First-principles data

heavily vanadium-doped β-Ga2O3 (C2/m) with dopants occupying 8.33% of the gallium sites (3.2×10²¹ atoms/cm³), periodic array of neutral dopants, site beside 6 O, at the undoped r2SCAN lattice, no spin-orbit coupling | TASK on r2SCAN geometries (remark: not checked against measurements) | theoretical Ē(third-lowest majority-spin in-gap impurity band) − E_VBM 3.50 eV | theoretical bottom of the third-lowest majority-spin impurity band in the gap (above the valence band edge) 3.45 eV | theoretical top of the third-lowest majority-spin impurity band in the gap (above the valence band edge) 3.52 eV | third-lowest in-gap impurity band occupancy, majority channel 0.0 % | share on V of the third-lowest majority-spin impurity band in the gap 89 % | share on V's neighbors of the third-lowest majority-spin impurity band in the gap 8 %